{"formula": "Pb₄Cd₂Se₃S₃", "sg": "Pmmm", "case": "(1+1) SL", "xc": "DFT-r2SCAN", "remark": "doubtful", "CBM effective mass [m0]": 0.19}
{"formula": "In₃Ga₃P₄As₂", "sg": "C222", "case": "(1+1) SL", "xc": "DFT (LDA)", "CBM effective mass [m0]": 0.04}
{"formula": "YScTa₂Ir₄Sb₄", "sg": "Pm", "case": "(1+1) SL", "xc": "HLE17", "CBM effective mass [m0]": 0.68}
{"formula": "Cs₂LuScTe₄", "sg": "R-3m", "case": "(1+1) SL", "xc": "DFT-HSE06", "CBM effective mass [m0]": 0.54}
{"formula": "Cs₂Au₂TeSe", "sg": "C2/m", "case": "(2+2) SL", "xc": "mTASK", "CBM effective mass [m0]": 0.71}
{"formula": "MgZnC", "sg": "P4/nmm", "case": "1 + 1 superlattice", "xc": "DFT-r2SCAN", "remark": "doubtful", "CBM effective mass [m0]": 0.18}
{"formula": "Ir2Sn2SeS", "sg": "P-1", "case": "4 + 4 superlattice", "xc": "DFT-r2SCAN", "CBM effective mass [m0]": 1.79}
{"formula": "InAlSe₃", "sg": "R3m", "xc": "DFT (LDA)", "CBM effective mass [m0]": 0.12}